Simulation summary

ωB97M-V//ωB97X-D3(BJ) run on gaseous COBr2, name: carbonyl bromide finished: change in the cation's energy on relaxing from the neutral's geometry (the cation is in loosely held pieces) = -0.51 eV, change in the anion's energy on relaxing from the neutral's geometry = -1.76 eV
ωB97M-V//ωB97X-D3(BJ) run on gaseous Pd(CO), name: carbonylpalladium finished: change in the cation's energy on relaxing from the neutral's geometry = -0.15 eV, change in the anion's energy on relaxing from the neutral's geometry = -0.01 eV
ωB97M-V//ωB97X-D3(BJ) run on gaseous SiH2(OMe)2, name: dimethoxysilane finished: change in the cation's energy on relaxing from the neutral's geometry = -0.64 eV
ωB97M-V//ωB97X-D3(BJ) run on gaseous CH2Cl, name: chloromethyl radical finished: change in the cation's energy on relaxing from the neutral's geometry = -0.19 eV, change in the anion's energy on relaxing from the neutral's geometry = -0.63 eV
ωB97M-V//ωB97X-D3(BJ) run on gaseous Ti(NMe2)(OH)2, name: (dimethylamido)dihydroxotitanium finished: change in the cation's energy on relaxing from the neutral's geometry = -0.26 eV
ωB97M-V//ωB97X-D3(BJ) run on gaseous NbF5(C2H4), name: (ethylene)pentafluoroniobium (remark: DFT may falsely share the charge between the ion's pieces) finished: change in the cation's energy on relaxing from the neutral's geometry (the cation is in loosely held pieces) = -1.58 eV
ωB97M-V//ωB97X-D3(BJ) run on gaseous Cu(CO)3, name: tricarbonylcopper finished: change in the cation's energy on relaxing from the neutral's geometry = -0.20 eV, change in the anion's energy on relaxing from the neutral's geometry = -0.10 eV
ωB97M-V//ωB97X-D3(BJ) run on gaseous Zn(OEt), name: ethoxozinc (remark: the ion is at best metastable) finished: change in the cation's energy on relaxing from the neutral's geometry = -0.17 eV
ωB97M-V//ωB97X-D3(BJ) run on gaseous NiBr2, name: nickel dibromide (remark: a ground state's spin is unsure; spin-contaminated) finished: change in the cation's energy on relaxing from the neutral's geometry (the cation is rearranged) = -0.18 eV
ωB97M-V//ωB97X-D3(BJ) run on gaseous SiMe2(NEtMe), name: (ethylmethylamido)dimethylsilicon finished: change in the cation's energy on relaxing from the neutral's geometry = -1.07 eV, change in the anion's energy on relaxing from the neutral's geometry = -0.63 eV
ωB97M-V//ωB97X-D3(BJ) run on gaseous NEt2, name: diethylaminyl radical finished: change in the cation's energy on relaxing from the neutral's geometry (the cation is rearranged) = -4.14 eV, change in the anion's energy on relaxing from the neutral's geometry = -0.11 eV
ωB97M-V//ωB97X-D3(BJ) run on gaseous Ru(CO)(PF3), name: carbonyl(trifluorophosphine)ruthenium (remark: a ground state's spin is unsure) finished: change in the cation's energy on relaxing from the neutral's geometry = -0.37 eV, change in the anion's energy on relaxing from the neutral's geometry = -0.53 eV
ωB97M-V//ωB97X-D3(BJ) run on gaseous BFCl2, name: dichlorofluoroborane finished: change in the cation's energy on relaxing from the neutral's geometry = -0.39 eV
ωB97M-V//ωB97X-D3(BJ) run on gaseous Sc(SH)3, name: tris(sulfanyl)scandium finished: change in the cation's energy on relaxing from the neutral's geometry = -1.01 eV, change in the anion's energy on relaxing from the neutral's geometry = -0.31 eV
ωB97M-V//ωB97X-D3(BJ) run on gaseous TaF3Cl2, name: dichlorotrifluorotantalum finished: change in the cation's energy on relaxing from the neutral's geometry = -1.72 eV, change in the anion's energy on relaxing from the neutral's geometry = -0.78 eV
ωB97M-V//ωB97X-D3(BJ) run on gaseous phenol finished: change in the cation's energy on relaxing from the neutral's geometry = -0.22 eV
ωB97M-V//ωB97X-D3(BJ) run on gaseous GeMe(OH)3, name: trihydroxy(methyl)germane finished: change in the cation's energy on relaxing from the neutral's geometry = -0.76 eV
ωB97M-V//ωB97X-D3(BJ) run on gaseous BH3, name: borane finished: change in the cation's energy on relaxing from the neutral's geometry = -1.19 eV
ωB97M-V//ωB97X-D3(BJ) run on gaseous Ge(OEt)3, name: triethoxogermanium finished: change in the cation's energy on relaxing from the neutral's geometry = -1.40 eV, change in the anion's energy on relaxing from the neutral's geometry = -1.03 eV
ωB97M-V//ωB97X-D3(BJ) run on gaseous RhCp(C2Me2)(CO), name: (2-butyne)(carbonyl)(cyclopentadienyl)rhodium finished: change in the cation's energy on relaxing from the neutral's geometry = -0.59 eV
ωB97M-V//ωB97X-D3(BJ) run on gaseous CHFClI, name: chlorofluoroiodomethane finished: change in the cation's energy on relaxing from the neutral's geometry = -0.21 eV
ωB97M-V//ωB97X-D3(BJ) run on gaseous InO, name: indium monoxide finished: change in the cation's energy on relaxing from the neutral's geometry (the cation is in loosely held pieces) = -0.15 eV, change in the anion's energy on relaxing from the neutral's geometry = -0.29 eV
ωB97M-V//ωB97X-D3(BJ) run on gaseous InMe(O2CH), name: (formato)(methyl)indium finished: change in the cation's energy on relaxing from the neutral's geometry = -1.13 eV, change in the anion's energy on relaxing from the neutral's geometry = -0.44 eV
ωB97M-V//ωB97X-D3(BJ) run on gaseous W(CO)4(OH2), name: aquatetracarbonyltungsten finished: change in the cation's energy on relaxing from the neutral's geometry = -0.25 eV, change in the anion's energy on relaxing from the neutral's geometry = -0.41 eV
ωB97M-V//ωB97X-D3(BJ) run on gaseous Pt(O2CH), name: (formato)platinum (remark: spin-contaminated; lacks the spin-orbit correction) finished: change in the cation's energy on relaxing from the neutral's geometry = -0.56 eV
ωB97M-V//ωB97X-D3(BJ) run on gaseous Sn(OH)(dmap), name: (1-dimethylamino-2-propoxo)(hydroxo)tin finished: change in the cation's energy on relaxing from the neutral's geometry = -0.46 eV
ωB97M-V//ωB97X-D3(BJ) run on gaseous TiCl3(NMe2), name: trichloro(dimethylamido)titanium finished: change in the cation's energy on relaxing from the neutral's geometry = -0.62 eV, change in the anion's energy on relaxing from the neutral's geometry = -0.54 eV
ωB97M-V//ωB97X-D3(BJ) run on gaseous BF(OH2), name: aquafluoroboron (remark: the neutral has a lower form) finished: change in the cation's energy on relaxing from the neutral's geometry = -2.54 eV
ωB97M-V//ωB97X-D3(BJ) run on gaseous OsCl3, name: osmium trichloride finished: change in the cation's energy on relaxing from the neutral's geometry = -0.56 eV, change in the anion's energy on relaxing from the neutral's geometry = -0.47 eV
ωB97M-V//ωB97X-D3(BJ) run on gaseous AlH2(OEt), name: ethoxodihydridoaluminium finished: change in the cation's energy on relaxing from the neutral's geometry = -0.72 eV
ωB97M-V//ωB97X-D3(BJ) run on gaseous Mo(NH2)4, name: tetraamidomolybdenum finished: change in the cation's energy on relaxing from the neutral's geometry = -0.12 eV
ωB97M-V//ωB97X-D3(BJ) run on gaseous PH2(SiMe3), name: (trimethylsilyl)phosphine finished: change in the cation's energy on relaxing from the neutral's geometry = -0.80 eV